With SevenNet-0+D3(BJ) (machine-learned potential), we obtain for Y4Zr3O12 (space group R-3) a B_0 of 132 GPa. Calculations on Cs2Ru4AsP3 (space group Amm2, No. 38) with r2SCAN yield a B_0 of 53 GPa.